First-principles data

Formula  Case  Method  Remark  Result
amorphous Si44O66 (SiOₓ, x = 1.5)  one NH3 molecule, at one cell's bottleneck, in a ring of 8 Si and 7 O atoms, centred 1.72 Å from the nearest atom of the undisturbed glass, closest contact H to O 1.90 Å, at the transition state  r²SCAN+rVV10  the glass is a bond-switching model; for the intact gas, which may also react with the glass  7th highest harmonic eigenfrequency of the guest with the glass immobilised 870 1/cm; 8th highest harmonic eigenfrequency of the guest with the glass immobilised 700 1/cm; 9th highest harmonic eigenfrequency of the guest with the glass immobilised 410 1/cm; 10th highest harmonic eigenfrequency of the guest with the glass immobilised 360 1/cm; 11th highest harmonic eigenfrequency of the guest with the glass immobilised 160 1/cm
a-GeS2  one N2 molecule, at rest in the lowest-energy site of one cell, centered 3.3 Å from the nearest atom of the pristine glass, shortest contact N–Ge 2.98 Å  r²SCAN+rVV10  a learned potential made the glass  harmonic wavenumber ν̃ of the highest-frequency guest mode in a rigid glass matrix 2480 1/cm; 2nd largest harmonic wavenumber of the guest species with the host immobilized 150 1/cm; 3rd highest harmonic vibrational wavenumber of the guest in the rigid glass 130 1/cm; 4th highest harmonic eigenfrequency of the guest with the glass immobilised 110 1/cm; 5th highest harmonic eigenfrequency of the guest with the glass immobilised 100 1/cm; 6th highest harmonic eigenfrequency of the guest with the glass immobilised 80 1/cm
Si52N56H16 model of Si-rich a-SiN:H with 13% hydrogen content  one HF molecule, at rest in the lowest-energy site of one cell, centered 2.29 Å from the nearest atom of the pristine glass, shortest contact H–N 1.62 Å  r²SCAN+rVV10  the glass is a bond-switching model; for the intact gas, which may also react with the glass  harmonic wavenumber ν̃ of the highest-frequency guest mode in a rigid glass matrix 2750 1/cm; 2nd largest harmonic wavenumber of the guest species with the host immobilized 970 1/cm; 3rd highest harmonic vibrational wavenumber of the guest in the rigid glass 950 1/cm; 4th highest harmonic eigenfrequency of the guest with the glass immobilised 230 1/cm; 5th highest harmonic eigenfrequency of the guest with the glass immobilised 120 1/cm; 6th highest harmonic eigenfrequency of the guest with the glass immobilised 100 1/cm
a-Nb2O5  one N2 molecule, at one cell's bottleneck, in a ring of 6 Nb and 6 O atoms, centred 1.72 Å from the nearest atom of the undisturbed glass, closest contact N to O 2.41 Å, at the transition state  r²SCAN+rVV10  a learned potential made the glass  harmonic wavenumber ν̃ of the highest-frequency guest mode in a rigid glass matrix 2450 1/cm; 2nd largest harmonic wavenumber of the guest species with the host immobilized 350 1/cm; 3rd highest harmonic vibrational wavenumber of the guest in the rigid glass 310 1/cm; 4th highest harmonic eigenfrequency of the guest with the glass immobilised 240 1/cm; 5th highest harmonic eigenfrequency of the guest with the glass immobilised 160 1/cm
a-GeSe  one N2 molecule, at one cell's bottleneck, in a ring of 9 Ge and 6 Se atoms, centred 2.09 Å from the nearest atom of the undisturbed glass, closest contact N to Ge 2.50 Å, at the transition state  r²SCAN+rVV10  a learned potential made the glass; a lower path may be missing; the top is approximate, as no saddle converged  harmonic wavenumber ν̃ of the highest-frequency guest mode in a rigid glass matrix 2290 1/cm; 2nd largest harmonic wavenumber of the guest species with the host immobilized 290 1/cm; 3rd highest harmonic vibrational wavenumber of the guest in the rigid glass 200 1/cm; 4th highest harmonic eigenfrequency of the guest with the glass immobilised 200 1/cm; 5th highest harmonic eigenfrequency of the guest with the glass immobilised 160 1/cm
a-MgSiO3  one Kr atom, at one cell's bottleneck, in a ring of 2 Mg, 3 Si and 5 O atoms, centred 1.69 Å from the nearest atom of the undisturbed glass, closest contact Kr to O 2.57 Å, at the transition state  r²SCAN+rVV10  a learned potential made the glass; bonds of the glass change; counted from a lower form of the glass  harmonic wavenumber ν̃ of the highest-frequency guest mode in a rigid glass matrix 230 1/cm; 2nd largest harmonic wavenumber of the guest species with the host immobilized 180 1/cm
a-Sc2O3  one N2 molecule, at one cell's bottleneck, in a ring of 4 Sc and 4 O atoms, centred 0.56 Å from the nearest atom of the undisturbed glass, closest contact N to Sc 2.19 Å, at the transition state  r²SCAN+rVV10  a learned potential made the glass; bonds of the glass change; for the intact gas, which may also react with the glass; a lower path may be missing  harmonic wavenumber ν̃ of the highest-frequency guest mode in a rigid glass matrix 2320 1/cm; 2nd largest harmonic wavenumber of the guest species with the host immobilized 430 1/cm; 3rd highest harmonic vibrational wavenumber of the guest in the rigid glass 330 1/cm; 4th highest harmonic eigenfrequency of the guest with the glass immobilised 290 1/cm; 5th highest harmonic eigenfrequency of the guest with the glass immobilised 230 1/cm
amorphous SiOₓ with x = 1.75 (modelled as Si40O70)  one triplet O2 molecule, at one cell's lowest site, centred 3.19 Å from the nearest atom of the undisturbed glass, closest contact O to O 3.10 Å, at rest  r²SCAN+rVV10  the glass is a bond-switching model; the search can miss sites where the gas takes an electron or reacts  harmonic wavenumber ν̃ of the highest-frequency guest mode in a rigid glass matrix 1630 1/cm; 2nd largest harmonic wavenumber of the guest species with the host immobilized 100 1/cm; 3rd highest harmonic vibrational wavenumber of the guest in the rigid glass 80 1/cm; 4th highest harmonic eigenfrequency of the guest with the glass immobilised 60 1/cm; 5th highest harmonic eigenfrequency of the guest with the glass immobilised 50 1/cm; 6th highest harmonic eigenfrequency of the guest with the glass immobilised 40 1/cm